ordered YSc₀.₅In₀.₅N₂ (Cmme, orthorhombic) by PET-OMat-S+D3(BJ) (machine-learned potential) -> bulk modulus 166 GPa
HfSnS₄ (P3̄m1, trigonal), (0001) plane strained biaxially by +1.6% by HSE06@PBE -> calculated band gap 1.74 eV
RuNbO₄ (Cmmm, orthorhombic), -0.8% axial strain in the [100] direction by GGA-PBE -> volume 11.4 Å³/atom
ordered Ti₀.₅Hf₀.₅ (P4/mmm, tetragonal) by GGA-PBEsol -> density of states within about 0.2 eV of the Fermi level 1.642 states/eV per atom, mean Fermi velocity 3.752 10⁵ m/s, energy relative to the Pmm2 structure 83.34 meV/atom
Zr3HfO8 (P-4m2), +2% biaxial strain in the (001) plane, other dimensions held by PET-OMat-S (machine-learned potential) -> energy relative to the unstrained cell 15.43 meV/atom, mean in-plane stress, positive in tension 10.24 GPa
ordered W₀.₇₅Mo₀.₂₅S₁.₅Se₀.₅ (P3m1, trigonal) by GFN1-xTB (tight binding) -> volume 17.5 Å³/atom
LuNi2 Laves phase (Fd-3m), +1.6% uniaxial strain along [001], other dimensions held by r²SCAN -> calculated band gap 0.00 eV
YBaCuFeO₅ (P4mm, tetragonal), (001) plane strained biaxially by -1% by PET-OMat-S (machine-learned potential) -> energy relative to the unstrained cell 2.382 meV/atom, mean in-plane stress, positive in tension -2.893 GPa
ordered MoS₀.₇₅Se₁.₂₅ (P3m1, trigonal) by PBE+D3(BJ) -> formation energy -0.80 eV/atom
ordered GeSe₀.₅Te₀.₅ (Cm, monoclinic), +1.5% axial strain in the [010] direction by GGA-PBEsol -> energy relative to the unstrained cell 1.260 meV/atom, uniaxial stress, positive in tension 1.214 GPa
4H-cadmium(II) telluride (P6₃mc, hexagonal) by PBE0 -> calculated smallest direct gap 2.277 eV; vs measured: CdTe (zincblende, F-43m): band gap = 1.56 eV (300 K)
ZnSiO3 (R32) by GGA-PBEsol -> static dielectric constant 17.3